Simulation summary

Compound, Symmetry, System, Method, Remark, Result
ordered Hf0.5Zr0.5O2, Pc, "complex of substitutional W on the Hf site and H in an interstitial position, net spin 1 μB at charge +2 and 2 μB at charge +1, in a metastable form at charge +2", HISS, "the pair isn't bound at some charges; the host also self-traps holes; from an extrapolated curve; such barriers missed their lab check, and real ones can be far lower", classical capture barrier from the configuration-coordinate curves (hole capture at charge +1) 1.66 eV
β-Si3N4, P63/m, "Hf on Si's site next to a vacancy of N, on the N site with 3 Si neighbours at a mean 1.73 Å, net spin 0 μB at charge -1 and 1 μB at charge -2, in a metastable form at charge -2", DD-r2SCAN, "such barriers missed their lab check, and real ones can be far lower", classical capture barrier from the configuration-coordinate curves (electron capture at charge -1) 0.19 eV; Marcus capture barrier (electron capture at charge -1) 0.17 eV
β-gallia, C2/m, "complex of substitutional C on the O site and an O monovacancy, on the O site with 3 Ga neighbours at a mean 1.91 Å and the O site with 4 Ga neighbours at a mean 2.01 Å, net spin 1 μB at charge +1 and 0 μB at charge 0, in a metastable form at charge +1", HSE06, "one charge is never the lowest (negative U); such barriers missed their lab check, and real ones can be far lower", classical capture barrier from the configuration-coordinate curves (electron capture at charge +1) 0.05 eV; Marcus capture barrier (electron capture at charge +1) 0.07 eV
bixbyite indium sesquioxide, Ia-3, "complex of substitutional N on the O site and H in an interstitial position, net spin 1 μB at charge +3 and 0 μB at charge +2, in a metastable form at charge +2", HISS, "it has rearranged away from the named sites; one charge is never the lowest (negative U); the pair isn't bound at some charges; the carrier changes its orbital on the way; such barriers missed their lab check, and real ones can be far lower", classical capture barrier from the configuration-coordinate curves (electron capture at charge +3) 0.00 eV; Marcus capture barrier (electron capture at charge +3) 0.00 eV
cubic diamond (carbon), -, "substitutional Se, net spin 1 μB at charge +1 and 0 μB at charge 0", HSE06, "from an extrapolated curve; such barriers missed their lab check, and real ones can be far lower", classical capture barrier from the configuration-coordinate curves (electron capture at charge +1) 0.75 eV
hexagonal lanthanum(III) oxide, P-3m1, "substitutional vanadium on the La site, net spin 1 μB at charge +1 and 2 μB at charge 0", HISS, "the host also self-traps holes; from an extrapolated curve; such barriers missed their lab check, and real ones can be far lower", classical capture barrier from the configuration-coordinate curves (hole capture at charge 0) 0.44 eV
theta-aluminium oxide, -, "H in an interstitial position, net spin 1 μB at charge 0 and 0 μB at charge -1", HISS, "one charge is never the lowest (negative U); from an extrapolated curve; such barriers missed their lab check, and real ones can be far lower", classical capture barrier from the configuration-coordinate curves (hole capture at charge -1) 0.40 eV
sphalerite zinc telluride, -, "Te monovacancy, net spin 0 μB at charge +2 and 1 μB at charge +1", HSE06, "one charge is never the lowest (negative U); one vibration describes it poorly; from an extrapolated curve; such barriers missed their lab check, and real ones can be far lower", classical capture barrier from the configuration-coordinate curves (electron capture at charge +2) 0.01 eV